Calculated properties

amorphous oxide of Ga and Zn in the atomic ratio 1:5, Zn atom (bonded to 4 O at 1.90 to 2.06 Å), defect-free, quenched sample 7 / LAK on r²SCAN geometries (remark: such values missed their lab check; a learned potential made the glass) / quadrupole coupling C_Q of ⁶⁷Zn -12.3 MHz